Task: estimate the r²SCAN result for tetragonal Ta5W4Ru (space group P4/mmm).
Answer: ρ × λ (worst axis) 18.0 ×10⁻¹⁶ Ω m²

Task: estimate the r²SCAN result for ZrTi2ZnC (space group P4/mmm).
Answer: imaginary dielectric function ε_2 (interband only) at 0.5 eV 24, imaginary dielectric function ε_2 (interband only) at 0.75 eV 14, imaginary dielectric function ε_2 (interband only) at 1 eV 17, imaginary dielectric function ε_2 (interband only) at 1.25 eV 22, imaginary dielectric function ε_2 (interband only) at 1.5 eV 20 and imaginary dielectric function ε_2 (interband only) at 2 eV 20

Q: What does r²SCAN give for BaSr3In3 (space group R-3m)?
A: The intensity reflection coefficient at 450 nm is 56 %, the intensity reflection coefficient at 550 nm is 40 %, the intensity reflection coefficient at 633 nm is 43 % and the intensity reflection coefficient at 650 nm is 46 %.

Q: What does r²SCAN give for orthorhombic Ba2PtAuAl4 (space group Amm2)?
A: The unscreened Drude plasma frequency ħω_p is 3.78 eV, the unscreened plasma energy (minimum over polarisation directions) is 2.70 eV, the first (lowest) plasmon energy is 11.06 eV, the plasmonic quality factor −ε_1/ε_2 at 633 nm is 0.23, the opaque-surface solar absorptance α_sol is 46 % and the daylight transmittance of a 10 nm film is 41 %.

Task: estimate the r²SCAN result for orthorhombic HfMn6Al6 (space group Imm2).
Answer: atomic volume 14.8 Å^3/atom

Q: What does r²SCAN give for cubic Mo2Cu3Ga8 (space group I-43d)?
A: The enthalpy of formation is -0.20 eV atom⁻¹.

Q: What does r²SCAN give for CePt3B (space group P4mm)?
A: The DOS at the Fermi level is 0.48 per eV per atom.

Q: What does r²SCAN give for monoclinic KV5Se8 (space group Cm)?
A: The m_e* at 10° from the (100) plane normal is 1.9 m₀, the effective electron mass at 10° to the c direction is 2.8 m₀ and the conduction-band effective mass along b is 7.8 m₀.

Task: estimate the r²SCAN+rVV10 result for monoclinic TlAgZrTe3 (space group P21/m).
Answer: zz component of the Tl electric-field-gradient tensor in its principal axis system 6.54 ×10²¹ V/m², Tl quadrupolar asymmetry parameter η_Q 0.22, zz component of the Ag electric-field-gradient tensor in its principal axis system -0.74 ×10²¹ V/m², Ag quadrupolar asymmetry parameter η_Q 0.51, zz component of the Zr electric-field-gradient tensor in its principal axis system -4.01 ×10²¹ V/m² and Zr quadrupolar asymmetry parameter η_Q 0.20

Task: estimate the r²SCAN result for Zn2InSbO6 (space group C2/c).
Answer: computed min. direct gap (incl. SOC) 1.80 eV

Task: estimate the r²SCAN result for hexagonal Mg3Ag3Sn (space group P63/m).
Answer: Ag 4d projected DOS at the Fermi level (states/eV per Ag atom) 0.031, Sn 5s projected DOS at the Fermi level (states/eV per Sn atom) 0.061 and Sn 5p projected DOS at the Fermi level (states/eV per Sn atom) 0.35

Q: What does HSE06 give for orthorhombic K5BaH7 (space group Cmcm)?
A: The computed E_g is 3.91 eV.

Task: estimate the r²SCAN result for tetragonal IrPd4Zn5 (space group P4/mmm).
Answer: D(E_F) with spin-orbit interaction 0.27 per eV per atom

Task: estimate the r²SCAN result for orthorhombic DyPd2Ge (space group Pnma).
Answer: Dy 5d projected DOS at the Fermi level (states/eV per Dy atom) 0.41, Pd 4d projected DOS at the Fermi level (states/eV per Pd atom) 0.15, Ge 4s projected DOS at the Fermi level (states/eV per Ge atom) 0.016 and Ge 4p projected DOS at the Fermi level (states/eV per Ge atom) 0.34

Task: estimate the r²SCAN+rVV10 result for monoclinic C5H12ClN (space group P21/c).
Answer: occupation n_3p per Cl atom 5.7 and mean energy of the filled chlorine 3p states measured from the valence band edge -0.24 eV

Q: What does r²SCAN+rVV10 give for monoclinic Rb2ZnSbH (space group P21/m)?
A: The Bader volume averaged over Rb sites is 31.9 Å³, the Bader volume averaged over Zn sites is 22.0 Å³, the Bader volume averaged over Sb sites is 54.7 Å³ and the Bader volume averaged over H sites is 15.8 Å³.